Au3Ag2 [P4/m], neutral Ag-on-Au antisite (next to 8 Ag and 4 Au), 30-atom cell, Au-rich by r2SCAN meta-GGA -> defect formation enthalpy ΔHf 0.3 eV